Simulation summary

ZrTiSi in I4/mmm, +1.2% biaxial strain in the (001) plane by r²SCAN => cell parameter a 3.824 angstrom, lattice parameter c 14.66 angstrom, ρ 5.179 g/cm3, mean nearest-neighbour (NN) spacing 2.731 angstrom, min. Zr–1NN distance 2.792 angstrom, largest Zr–ligand distance in the first coordination shell 2.822 angstrom
Hf3ZrC2N2 in P-6m2 by vdW-DF-cx => volume per atom 12 Å^3/atom
Ge5SSeTe3 in Cm by HISS+SOC => theoretical lowest direct band-gap energy E_dir 1.239 eV
Nb2AlSb3 in P-4m2 by r²SCAN => volume per atom 20 Å^3/atom
SnPb4Se2Te3 in R3m by HSE => theoretical band gap E_g 0.7 eV
Sc2ZrN3 in Immm by GGA-PBEsol => DOS near E_F (about ±0.2 eV) 0.183 states/eV per atom, polycrystalline shear modulus in the Voigt-Reuss-Hill approximation 175.6 GPa, VRH-averaged elastic modulus E 421.1 GPa, direction-averaged ω_p 5.665 eV, ρ × λ (directional average) 13.18 10⁻¹⁶ Ω m², Voigt-Reuss-Hill Poisson ratio ν_VRH 0.199
sinoite (disilicon dinitride oxide), -1.5% uniaxial strain along [001] by PET-OMat-S (machine-learned potential) => orientation-averaged phonon thermal conductivity at 300 K 72.44 W/mK, directionally averaged lattice thermal conductivity at 300 K without isotope scattering 73.53 W/mK
TiIrAl4 in Cmmm by SevenNet-l3i5 (machine-learned potential) => E_f -0.5 eV atom⁻¹